Computed values

gaseous ZrFCl2, name: dichlorofluorozirconium / ωB97M-V//ωB97X-D3(BJ) (remark: not checked against measurements) / ionization energy (adiabatic) 7.91 eV / vertical electron affinity 1.20 eV
gaseous Ir(NH2)2, name: diamidoiridium / r²SCAN-D4//ωB97X-D3(BJ) (remark: not checked against measurements; a ground state's spin is unsure) / ionization energy (adiabatic) 7.87 eV
gaseous AlH(iBu), name: hydrido(isobutyl)aluminium / CCSD(T)//ωB97X-D3(BJ) / ionization energy (adiabatic) 6.17 eV
gaseous GaH2Br, name: bromodihydridogallium / B2GP-PLYP-D3(BJ)//ωB97X-D3(BJ) (remark: not checked against measurements) / ionization energy (adiabatic) 10.11 eV / vertical electron affinity 0.21 eV / EA (adiabatic) 0.76 eV / first VDE of the corresponding monoanion 1.73 eV
gaseous CF3OCF2 / ωB97M-V//ωB97X-D3(BJ) (remark: not checked against measurements) / ionization energy (adiabatic) 8.02 eV
gaseous CH3CH2CH2CH2PO2OH / ωB97M-V//ωB97X-D3(BJ) (remark: not checked against measurements) / adiabatic ionisation potential (AIP) for forming the rearranged cation 7.35 eV
gaseous (CH3)3CNCHCNC(CH3)3 / ωB97M-V//ωB97X-D3(BJ) (remark: not checked against measurements) / ionization energy (adiabatic) 5.58 eV
gaseous CFI3, name: fluorotriiodomethane / CCSD(T)//ωB97X-D3(BJ) (remark: not checked against measurements) / adiabatic ionisation potential (AIP) for forming the rearranged cation 9.20 eV / vertical electron affinity 1.17 eV / EA (adiabatic) 1.95 eV / first VDE of the corresponding monoanion 2.21 eV
gaseous C2H4Cl3Si2 (SMILES Cl[Si]1C[Si](Cl)(Cl)C1) / ωB97M-V//ωB97X-D3(BJ) (remark: not checked against measurements) / adiabatic ionisation potential (AIP) for forming the rearranged cation 7.09 eV
gaseous Fe(CO)3(NCMe), name: (acetonitrile)tricarbonyliron / PBE0-D3(BJ)//ωB97X-D3(BJ) (remark: not checked against measurements; a ground state's spin is unsure) / ionization energy (adiabatic) 6.27 eV
gaseous 1,3-C4F6, name: hexafluoro-1,3-butadiene / r²SCAN-D4//ωB97X-D3(BJ) / ionization energy (adiabatic) 8.59 eV
gaseous In(SiMe3)Cl, name: chloro(trimethylsilyl)indium / ωB97M-V//ωB97X-D3(BJ) (remark: not checked against measurements) / adiabatic ionisation potential (AIP) for forming the rearranged cation 4.90 eV
gaseous GeHBr, name: bromogermylene / PBE0-D3(BJ)//ωB97X-D3(BJ) (remark: not checked against measurements) / ionization energy (adiabatic) 9.10 eV / vertical electron affinity 1.26 eV / EA (adiabatic) 1.44 eV / first VDE of the corresponding monoanion 1.55 eV
gaseous GaMe2(iPr), name: isopropyldimethylgallium / CCSD(T)//ωB97X-D3(BJ) (remark: not checked against measurements) / ionization energy (adiabatic) 7.86 eV
gaseous CoOCl, name: chlorooxocobalt / r²SCAN-D4//ωB97X-D3(BJ) (remark: not checked against measurements; the double hybrid and the other functionals disagree; a ground state's spin is unsure) / ionization energy (adiabatic) 10.56 eV
gaseous GaF3, name: gallium trifluoride / B2GP-PLYP-D3(BJ)//ωB97X-D3(BJ) (remark: not checked against measurements) / ionization energy (adiabatic) 14.05 eV / vertical electron affinity 0.65 eV / EA (adiabatic) 1.81 eV / first VDE of the corresponding monoanion 3.19 eV